Computed values

| Crystal | Case | Functional | Remark | Result |
|---|---|---|---|---|
| bare molybdenum(110) | reaction MoO2Cl2 → MoO2Cl2* (between the inhibitors) at a full inhibitor layer of butanoic acid (bound by nPrCOOH → C4H7O* + O* + ½ H2; 3.9 per nm²), surface cell area 1.54 nm², p = 10 Pa | transition-state theory on rev-vdW-DF2//r2SCAN+rVV10 | not checked against measurements; a lower path may exist; from a constrained structure, not a true saddle; the inhibitors move aside, over an unknown barrier; the top may be a constrained point on the way into the layer; with estimated vibrations | log10 k_fwd (k_fwd in s⁻¹, adsorbed reactant) at 400 °C 7.8 |
| bare TiN(100) slab | reaction RuCp2 → C10H9Ru* + H* (by C-H scission, on the surface's metal atoms; RuCp2 = bis(cyclopentadienyl)ruthenium) at a full inhibitor layer of butylphosphonic acid (bound by BuPO3H2 → PC4H10O3* + ½ H2; 5.6 per nm²), less one molecule per cell,, surface cell area 1.78 nm², p = 10 Pa | transition-state theory on rev-vdW-DF2//r2SCAN+rVV10 | not checked against measurements; from a constrained structure, not a true saddle; with estimated vibrations | log10 k_fwd (k_fwd in s⁻¹, adsorbed reactant) at 250 °C -40.7 |
| amorphous Al2O3 with 7.2 OH per nm² | reaction O-[C3H9Si]* + MoO2Cl2 → O-MoO2Cl* + [C3H9Si]Cl at a full inhibitor layer of chlorotrimethylsilane (bound by SiMe3Cl + H* → SiC3H9* + HCl; 2.7 per nm²), less one molecule per cell,, 1.11 nm² cell, gas at 10 Pa | transition-state theory on rev-vdW-DF2//r2SCAN+rVV10 | not checked against measurements; one patch of a glass that a learned potential made; the slab has a lower form; with estimated vibrations | log10 k_fwd (k_fwd in s⁻¹, adsorbed reactant) at 400 °C 2.3 |
| amorphous HfO2 with 6.7 OH per nm² | reaction SiMe2(nBu)(NMe2) → SiMe2(nBu)* + NMe2* (SiMe2(nBu)(NMe2) = butyl(dimethylamino)dimethylsilane), 1.19 nm² cell, gas at 10 Pa | transition-state theory on ωB97M-V//r2SCAN+rVV10 | r2SCAN+rVV10 missed its lab check on sticking probabilities; a lower path may exist; crowded by its periodic images; one patch of a glass that a learned potential made; with estimated vibrations | log10 k_fwd (k_fwd in s⁻¹, adsorbed reactant) at 250 °C -5.7 |
| bare tungsten(110) | reaction OctSH → C8H17S* + H* (by C-H scission; OctSH = 1-octanethiol), surface cell area 1.48 nm², p = 10 Pa | transition-state theory on rev-vdW-DF2//r2SCAN+rVV10 | this method missed its lab check on sticking probabilities; crowded by its periodic images; with estimated vibrations | log10 k_fwd (k_fwd in s⁻¹, adsorbed reactant) at 250 °C 5.3 |
| a-SiO₂ (4.1 OH/nm²) | reaction [C2H3O2]* + RuCp2 → C5H5* + [C2H3O2]Ru(C5H5) (RuCp2 = bis(cyclopentadienyl)ruthenium) at a full inhibitor layer of acetic acid (bound by AcOH + OH* → C2H3O2* + H2O; 3.4 per nm²), less one molecule per cell,, surface cell area 1.45 nm², p = 10 Pa | transition-state theory on rev-vdW-DF2//r2SCAN+rVV10 | not checked against measurements; from a constrained structure, not a true saddle; one patch of a glass that a learned potential made; the slab has a lower form; with estimated vibrations | log10 k_fwd (k_fwd in s⁻¹, adsorbed reactant) at 250 °C -15.5 |
| amorphous Si3N4 with 4.3 NH2 and 4.3 NH per nm² | reaction [C2H3O2]* + Mo(NtBu)2(NMe2)2 → NMe2* + [C2H3O2]Mo(NtBu)2(NMe2) (Mo(NtBu)2(NMe2)2 = bis(tert-butylimido)bis(dimethylamido)molybdenum) at a full inhibitor layer of acetic acid (bound by AcOH + NH2* → C2H3O2* + NH3; 4.3 per nm²), 1.16 nm² cell, gas at 10 Pa | transition-state theory on ωB97M-V//r2SCAN+rVV10 | not checked against measurements; an unconfirmed saddle; crowded by its periodic images; its edge-sharing tetrahedra may be unusually reactive; one patch of a glass that a learned potential made; other bonds change too; the slab has a lower form; with estimated vibrations | log10 k_fwd (k_fwd in s⁻¹, adsorbed reactant) at 250 °C -10.7 |
| bare copper(111) | reaction [C6H5N]H* + RuO4 → [C6H5N]ORuO2(OH)* at a full inhibitor layer of aniline (bound by aniline → C6H6N* + ½ H2; 5.4 per nm²), less one molecule per cell,, surface cell area 1.48 nm², p = 10 Pa | transition-state theory on optB88-vdW//r2SCAN+rVV10 | not checked against measurements; the adsorbed precursor is ionized, so this holds only at about one per cell; with estimated vibrations | log10 k_fwd (k_fwd in s⁻¹, adsorbed reactant) at 250 °C 3.6 |
| bare ruthenium(0001) | reaction [C4H9S]* + HfCp(NMe2)3 → NMe2* + [C4H9S]Hf(C5H5)(NMe2)2 (HfCp(NMe2)3 = (cyclopentadienyl)tris(dimethylamido)hafnium) at a full inhibitor layer of butanethiol (bound by BuSH → C4H9S* + ½ H2; 5.7 per nm²), less one molecule per cell,, surface cell area 1.57 nm², p = 10 Pa | transition-state theory on optB88-vdW//r2SCAN+rVV10 | not checked against measurements; from a constrained structure, not a true saddle; with estimated vibrations | log10 k_fwd (k_fwd in s⁻¹, adsorbed reactant) at 250 °C -38.9 |
| amorphous Si2N2O with 1.7 NH2, 3.4 OH and 3.4 NH per nm² | reaction aniline → NHPh* + H* (by N-H scission, opening one of the surface's Si-N bonds), 1.18 nm² cell, gas at 10 Pa | transition-state theory on rev-vdW-DF2//r2SCAN+rVV10 | this method missed its lab check on sticking probabilities; its edge-sharing tetrahedra may be unusually reactive; one patch of a glass that a learned potential made; the slab has a lower form; with estimated vibrations | log10 k_fwd (k_fwd in s⁻¹, adsorbed reactant) at 250 °C -2.3 |
| a-Ta₂O₅ (4.7 OH/nm²) | reaction Si(nPr)(OMe)3 → Si(nPr)(OMe)2* + OMe* (Si(nPr)(OMe)3 = trimethoxy(propyl)silane), surface cell area 1.27 nm², p = 10 Pa | transition-state theory on ωB97M-V//r2SCAN+rVV10 | r2SCAN+rVV10 missed its lab check on sticking probabilities; one patch of a glass that a learned potential made; the slab has a lower form | log10 k_fwd (k_fwd in s⁻¹, adsorbed reactant) at 250 °C 4.0 |
| Cu₂O(100) with 5.6×10¹⁴ cm⁻² bridging OH (copper native oxide model) | reaction HfCp2Me2 → Hf(C5H5)2Me* + Me* (with one of the surface's OH pulled off it and onto the Hf in the product's settled form, so that the unit has no bond to the surface; HfCp2Me2 = bis(cyclopentadienyl)dimethylhafnium), surface cell area 1.43 nm², p = 10 Pa | transition-state theory on optB88-vdW//r2SCAN+rVV10 | r2SCAN+rVV10 missed its lab check on sticking probabilities; with estimated vibrations | log10 k_fwd (k_fwd in s⁻¹, adsorbed reactant) at 250 °C 1.2 |
| Mo native oxide, modeled as a-MoO₃ with 4.1 OH/nm² | reaction Hf(NMe2)4 → Hf(NMe2)3* + NMe2* (Hf(NMe2)4 = tetrakis(dimethylamido)hafnium) at a full inhibitor layer of ethanol (bound by EtOH + OH* → C2H5O* + H2O; 3.4 per nm²), less one molecule per cell,, surface cell area 1.46 nm², p = 10 Pa | transition-state theory on optB88-vdW//r2SCAN+rVV10 | not checked against measurements; a structure isn't fully relaxed; from a constrained structure, not a true saddle; one patch of a glass that a learned potential made; with estimated vibrations | log10 k_fwd (k_fwd in s⁻¹, adsorbed reactant) at 250 °C 6.8 |
| H-passivated Si(100)-2×1 with each dimer atom bonded to one H | reaction Ru(tmm)(CO)3 → Ru(tmm)(CO)2* + CO (Ru(tmm)(CO)3 = tricarbonyl(trimethylenemethane)ruthenium) at a full inhibitor layer of butylphosphonic acid (bound by BuPO3H2 + H* → PC4H10O3* + H2; 5.1 per nm²), less one molecule per cell,, surface cell area 1.18 nm², p = 10 Pa | transition-state theory on rev-vdW-DF2//r2SCAN+rVV10 | not checked against measurements; from a constrained structure, not a true saddle; with estimated vibrations | log10 k_fwd (k_fwd in s⁻¹, adsorbed reactant) at 250 °C -45.6 |